Calculated properties

crystal; system; method; remark; result
splitting of chemisorbed MoOI3 into adsorbed MoI3 and an oxygen adatom on Si-terminated MoSi2(112) with the tetragonal structure; -; optB88-vdW//rev-vdW-DF2; "the same calculation in rev-vdW-DF2 missed its lab check; the saddle has no imaginary mode on a rigid slab; further bonds break past the saddle"; activation barrier from the adsorbed reactant 0.09 eV
(111)-oriented polar orthorhombic Hf0.5Zr0.5O2 (space group Pca2_1) between short-circuited (0001)-oriented ruthenium electrodes; 6 cation layers, ordered alloy, hcp Ru strained to match the film, abrupt interfaces, single domain, P referenced to cubic fluorite, 1/2 extra O per outermost cation at the top interface, P pointing toward that interface; r2SCAN+rVV10; the same calculation in HSE06 missed its lab check; "electron barrier (interface that the polarization points away from) 1.90 eV; electron barrier (interface that the polarization points toward) 2.44 eV; hole barrier (interface that the polarization points away from) 2.70 eV; hole barrier (interface that the polarization points toward) 2.16 eV"
gas-phase reaction TiH4 → TiH3 + H; -; a collision-limit estimate on r2SCAN-D4//PBE0-D3(BJ); not checked against measurements; "log10 of an upper bound on the high-pressure rate constant in s⁻¹ (200 °C) -9.5; log10 of an upper bound on the high-pressure rate constant in s⁻¹ (300 °C) -4.9; log10 of an upper bound on the high-pressure rate constant in s⁻¹ (400 °C) -1.6"
V_O in a-Ga2O3; 180-atom model no. 4; HSE06 (relaxed in HSE06); "a learned potential made the glass; not checked against measurements; corrected for the glass's own relaxation; a lower path may be missing"; long-range migration barrier from the deepest site (charge +2) 1.62 eV
gas-phase reaction ZrCl3(NEtMe) → ZrCl2(NEtMe) + Cl; -; a collision-limit estimate on ωB97M(2)//PBE0-D3(BJ); not checked against measurements; "log10 of an upper bound on the high-pressure rate constant in s⁻¹ (200 °C) -37.1; log10 of an upper bound on the high-pressure rate constant in s⁻¹ (300 °C) -27.7; log10 of an upper bound on the high-pressure rate constant in s⁻¹ (400 °C) -21.1"
gaseous InH; name: indium monohydride; CCSD(T)//ωB97X-D3(BJ); not checked against measurements; "vertical ionization energy 8.05 eV; adiabatic ionization energy 8.04 eV; vertical electron affinity 0.27 eV; adiabatic electron affinity 0.29 eV; anion vertical detachment energy 0.28 eV"
a 3-atom Rh cluster on bare ZrN(100); lowest flat-lying form; r2SCAN+rVV10; -; "shortest Rh-Rh distance within the cluster 2.77 Å; shortest distance to a surface N atom 1.99 Å; net Bader charge on the cluster -1.78 e; net Hirshfeld spin moment on the cluster 0.9 μB; adhesion energy against the free cluster frozen in this shape (positive if bound) 11.68 eV"
amorphous In-Ga oxide (In:Ga = 3:1); "O vacancy (charge +1; the missing O was bonded to 2 In and 2 Ga; nearest metals Ga at 1.8 Å, Ga at 2.2 Å, In at 2.5 Å, In at 2.6 Å and In at 3.6 Å)"; HSE06 on r2SCAN geometries; "not checked against measurements; a learned potential made the glass; it may ionize in a larger cell; this form is never the stable one in HSE06"; "standard deviation of the whole ESR pattern from In, Ga and H hyperfine splittings 97.4 mT; standard deviation of the whole ESR pattern from In, Ga and H hyperfine splittings (without the nucleus that adds most) 28.3 mT; participation ratio of the spin (as a share of a cell of about 180 atoms) 0.029"
O-precovered Ru(0001) (0.25 ML, hcp sites, 2×2); N atom (bonded to 2 C and Si, and to Ru of the surface) of intact adsorbed SiH3(NMe2), coverage = 0.99/nm2; PBEsol ΔSCF on r2SCAN+rVV10 geometries; "its lab check passed, but had no case like this; at best metastable, as a reacted form is lower"; core-level N 1s binding energy (from the Fermi level, calibrated to one measured line) 399.20 eV
reduced-density amorphous InGaZnO4 (ρ = 5.24 g cm⁻³); "In atom (bonded to 6 O; 3.59 Å from the defect) at an O vacancy (charge 0; the missing O was bonded to 2 In and 1 Ga; nearest metals In at 1.7 Å, In at 1.8 Å, Ga at 2.2 Å, Ga at 2.9 Å and In at 3.4 Å)"; r2SCAN; "such values missed their lab check, which had only other elements; a learned potential made the glass; the sign means little, as η is near 1"; "quadrupole coupling C_Q of ¹¹⁵In 232 MHz; field-gradient asymmetry η 0.90"
Rh(111) (clean surface); "surface Rh atom (bonded to 9 Rh, and to 2 C of the adsorbate; 0.2 Å above the adsorbate-free surface's top heavy atom) beside reacted thiophene (rearranged), coverage = 1.01/nm2"; r2SCAN+rVV10; other products may be lower; "shortest bond length Rh-Rh 2.64 Å; longest bond length Rh-Rh 2.81 Å; shortest bond length Rh-C (to the adsorbate) 2.14 Å; longest bond length Rh-C (to the adsorbate) 2.27 Å"
otherwise clean Si(001)-2×1 in which one As atom sits in the nearest like top site that has no bond to the site; reaction H* + H* → H2(g) (recombinative desorption) at neighbouring atoms of two dimers in one row (Si-H and Si-H), surface cell area 2.36 nm²; rev-vdW-DF2//r2SCAN+rVV10; "not checked against measurements; a bare dimer is flat rather than buckled in some state"; "reaction energy (to the separated products) 1.60 eV; reaction energy (to the adsorbed products, before desorption) 1.98 eV"
In_i in amorphous Si4O5N2; charge state +1, averaged over cells; PBEsol on r2SCAN geometries; "not checked against measurements; a learned potential made the glass"; barrier to migrate 10 Å from its lowest site 2.08 eV
the reaction MoO2Cl2* → MoOCl2* + O* on Mo/N-terminated β-Mo2N(001); -; r2SCAN+rVV10//rev-vdW-DF2; this method puts whole depositions too far uphill; reaction energy (each species adsorbed separately) 1.22 eV
reaction Ta(CH3O)5(g) + 2 SiH2Cl2(g) → TaSi2(s) + 5 CO(g) + 15/2 H2(g) + 4 HCl(g); -; optB88-vdW//rev-vdW-DF2; this method missed its lab check, putting depositions too far uphill; "electronic reaction energy 13.58 eV; reaction free energy with each gas at 1 bar (200 °C) 3.42 eV; reaction free energy with each gas at 1 bar (300 °C) 1.70 eV; reaction free energy with each gas at 1 bar (400 °C) -0.02 eV"
hydrogen-free a-SiOC containing 9 at.% carbon (Si42C10O64 cell); one triplet O2 molecule, at the bottleneck of one cell, ring of 12 Si, 1 C and 11 O atoms, centered 2.94 Å from the nearest atom of the unperturbed glass, shortest contact O–O 2.63 Å; transition-state theory on r2SCAN+rVV10; "not checked against measurements; the glass is a bond-switching model; the search can miss sites where the gas takes an electron or reacts; the barrier is only a lower bound for its path; uncertain by an order of magnitude or more; a real film may be far more permeable"; "log10 of the permeability in mol/(m s Pa) (that cell's, dilute gas, 25 °C) -15.2; log10 of the permeability in mol/(m s Pa) (that cell's, dilute gas, 200 °C) -14.9; log10 of the permeability in mol/(m s Pa) (that cell's, dilute gas, 400 °C) -14.6; log10 of the permeability in mol/(m s Pa) (that cell's, dilute gas, 900 °C) -14.2"